{"formula": "SiC", "sg": "P6_3mc", "case": "Tl on Si's site at the double Shockley stacking fault (6,2) on (0001), 4H host, Zhdanov sequence running toward the Si-terminated surface, -1 charge state, energy zero at its bulk hexagonal site on the polar SF's lower-energy side", "xc": "PBEsol on rescaled r2SCAN geometries (VASP)", "remark": "not checked against measurements; uncertain by about 0.01 eV from the potential step across the fault", "site energy (0.9 Å from the fault's middle towards the anion face, in cubic stacking) [eV]": 0.199, "site energy (1.6 Å from the fault's middle towards the cation face, in cubic stacking) [eV]": 0.132, "site energy (4.1 Å from the fault's middle towards the cation face, in cubic stacking) [eV]": 0.068}
{"formula": "Ge", "sg": "Fd-3m", "case": "S on Ge's site at the extrinsic stacking fault on (111), net charge 0, measured from its energy on the bulk site", "xc": "HSE06 on r2SCAN geometries (VASP)", "remark": "not checked against measurements; the reference site may not be converged; a lower structure may be missing", "site energy (1.2 Å from the fault's middle, in cubic stacking) [eV]": -0.174, "site energy (2.0 Å from the fault's middle, in hexagonal stacking) [eV]": -0.363}
{"formula": "Si", "sg": "Fd-3m", "case": "interstitial Cu at the extrinsic stacking fault on (111), q = +1, with respect to the lowest-energy site in the bulk", "xc": "PBEsol on rescaled r2SCAN geometries (VASP)", "remark": "not checked against measurements; the reference site may not be converged", "site energy (0.4 Å from the fault's middle, beside 4 Si) [eV]": -0.051}
{"formula": "GaAs", "sg": "F-43m", "case": "interstitial Li at the extrinsic stacking fault on (111), net charge +1, measured from its minimum-energy bulk position on whichever side of the polar fault is lower in energy", "xc": "PBEsol on rescaled r2SCAN geometries (VASP)", "remark": "not checked against measurements; uncertain by about 0.005 eV from the potential step across the fault", "site energy (0.4 Å from the fault's middle towards the cation face, beside 4 As) [eV]": -0.022}
{"formula": "Ru", "sg": "P63/mmc", "case": "solute Mo on the (0001) surface, unreconstructed, with the A step (close-packed, with a square microfacet), on the vicinal (01-19) surface with terraces 10.5 Å wide on average, between A and B steps in turn, one Mo per 8.1 Å of step, relative to Mo in place of a top-layer Ru atom in the terrace's middle", "xc": "RPBE on rescaled PBEsol geometries", "remark": "not checked against measurements", "site energy (in place of a step-edge Ru atom) [eV]": 0.09, "site energy (in place of a top-layer Ru atom at the step's foot) [eV]": -0.17, "site energy (attached to the step as an adatom, with the extra Ru atom at the bulk's energy) [eV]": 0.24, "site energy (as an adatom on the terrace, with the extra Ru atom at the bulk's energy) [eV]": 1.31}
{"formula": "GaP", "sg": "F-43m", "case": "interstitial H at the antiphase boundary on (110), with a lateral rigid-body translation from the ideal structure, +1 charge state, with respect to its preferred site in the bulk", "xc": "r2SCAN (VASP)", "remark": "not checked against measurements", "site energy (0.0 Å from the fault's middle, beside 2 Ga) [eV]": -0.728, "site energy (1.0 Å from the fault's middle, beside 1 P) [eV]": -0.068, "site energy (1.6 Å from the fault's middle, beside 1 P) [eV]": -0.104, "site energy (2.3 Å from the fault's middle, beside 1 P) [eV]": 0.034, "site energy (3.0 Å from the fault's middle, beside 1 P) [eV]": 0.030, "site energy (3.9 Å from the fault's middle, beside 1 P) [eV]": 0.000}
{"formula": "Al", "sg": "Fm-3m", "case": "Mo on Al's site at the coherent twin boundary on (111), vs. its position in the bulk host", "xc": "PBEsol on rescaled r2SCAN geometries (VASP)", "remark": "not checked against measurements; the reference site may not be converged", "site energy (0.0 Å from the fault's middle, in hexagonal stacking) [eV]": -0.039, "site energy (2.3 Å from the fault's middle, in cubic stacking) [eV]": 0.224}